DFT results

ordered HfS0.25Se1.75 (space group P3m1, No. 156), neutral selenium monovacancy (V_Se) (site 2 of 7), supercell size: 36 atoms, reference: pure elements / vdW-DF2 / E_form 3.50 eV